Calculated properties

* cubic sodium nitride (Na3N) (Pm-3m): r2SCAN meta-GGA ΔEf 0.2 eV atom⁻¹